DFT results

crystal  space group  theory  remark  result
monoclinic ordered Ga0.25Al0.75As0.5Sb0.25P0.25  Pm  r2SCAN  -  mean nearest-neighbour (NN) distance of antimony for a coordination number of 4 2.615 Å; mean nearest-neighbour (NN) distance of phosphorus for a coordination number of 4 2.409 Å
cubic Ag3SbO4  P-43n  r2SCAN  doubtful  mean nearest-neighbour (NN) distance of antimony for a coordination number of 4 1.905 Å
orthorhombic MgGeSbAs  I212121  HSE06  -  mean nearest-neighbour (NN) distance of antimony for a coordination number of 4 2.703 Å
monoclinic ordered Ga0.5Al0.5Sb0.5P0.5  Pm  PBEsol  -  mean nearest-neighbour (NN) distance of antimony for a coordination number of 4 2.605 Å; mean nearest-neighbour (NN) distance of phosphorus for a coordination number of 4 2.419 Å
monoclinic BaSb2O4  C2/m  rev-vdW-DF2  -  mean nearest-neighbour (NN) distance of antimony for a coordination number of 4 2.118 Å
Mg2Ge2PSb3  C2  HSE06  -  mean nearest-neighbour (NN) distance of antimony for a coordination number of 4 2.728 Å
orthorhombic Ga5SbAs2Se3  Pmm2  HSE06  -  mean nearest-neighbour (NN) distance of antimony for a coordination number of 4 2.606 Å
Ga2Al3SbP4  Cm  HSE06  -  mean nearest-neighbour (NN) distance of antimony for a coordination number of 4 2.596 Å; mean nearest-neighbour (NN) distance of phosphorus for a coordination number of 4 2.383 Å
monoclinic Pt2BiSbAs2  P21  r2SCAN  -  mean nearest-neighbour (NN) distance of antimony for a coordination number of 4 2.669 Å; mean nearest-neighbour (NN) distance of bismuth for a coordination number of 4 2.734 Å
monoclinic InAl5SbAs5  Pm  r2SCAN  -  mean nearest-neighbour (NN) distance of antimony for a coordination number of 4 2.617 Å; mean nearest-neighbour (NN) distance of arsenic for a coordination number of 4 2.509 Å